orthorhombic Sc<sub>6</sub>Ru<sub>5</sub> (Immm) / DFT-r2SCAN / elastic constant (C11) 188 GPa / elastic constant (C12) 67.8 GPa / elastic constant (C13) 127 GPa / elastic constant (C22) 221 GPa / elastic constant (C23) 65.8 GPa / elastic constant (C33) 174 GPa
triclinic C<sub>12</sub>H<sub>10</sub>Cl<sub>3</sub>N<sub>2</sub>Sb (P-1) / r2SCAN+rVV10 / elastic constant (C11) 60.3 GPa / elastic constant (C12) 37.4 GPa / elastic constant (C13) 4.3 GPa / elastic constant (C22) 36.2 GPa / elastic constant (C23) 6.1 GPa / elastic constant (C33) 16.4 GPa